Calculated properties

R-3 ZnGeO3(0001) on Fm-3m SnTe(111) by r²SCAN+rVV10 with HSE06 band edges => valence offset (film less substrate) -3.74 eV, conduction offset (film less substrate) 0.468 eV
Fm-3m Cu (100)/Immm RbO (011) by r²SCAN+rVV10 with HSE06 band edges (remark: this method failed a lab check: a barrier's change between two metals on one substrate) => electron barrier 2.67 eV, hole barrier 0.833 eV
vertical arsenene/HfNI heterostructure of monolayers by HSE06 with r²SCAN's spin-orbit shift => theoretical lower sheet's gap 1.37 eV, theoretical upper sheet's gap 2.12 eV
P6_3/mmc Ti2GaN (0001)/P-3m1 La2O2S (0001) by r²SCAN+rVV10 with HSE06 band edges (remark: this method failed a lab check: a barrier's change between two metals on one substrate) => electron barrier 0.580 eV, hole barrier 3.50 eV